Calculated properties

* c-elemental silicon, substitutional Au dopant adjacent to H at an interstitial site, charge -2, C3v symmetry, local vibrational mode: the only one, mainly a stretch of Au-H: HSE06 at r2SCAN's lattice harmonic frequency calculated in the 64-atom host supercell with one k-point 1953 cm-1
* Si–H bond cleavage in SiH(SiH3)2-H (Si cluster model) by H2O in aqueous solution, neat H₂O, associative path, 3 added explicit H₂O: B3LYP-D4/C-PCM (remark: this method missed its lab check) G(top) − G(bottom) at 25 °C for the two points that set the ωB97M-V barrier 143.6 kJ/mol
* [Ba(C5H7O2)(H2O)7]⁺(aq), distorted tricapped trigonal prismatic, singlet, ligand bound by 2 carbonyl O; ligand, in any protonation state: acetylacetonate: B3LYP-D4/C-PCM with no outer waters O–H bond length of the H with the most positive partial charge 0.970 Å, zero-point vibrational energy (ZPVE) 717.7 kJ/mol, barium coordination number (CN) 9
* MnP-type NiSi(010)/7 F atoms per nm²/MnP-type NiSi(010) junction, written bottom/top, parallel close-packed rows: RPBE (remark: the same calculation in r2SCAN missed its lab check; an idealized interface; a lower structure may exist) work of separation along the weakest cleavage plane 0.54 J/m²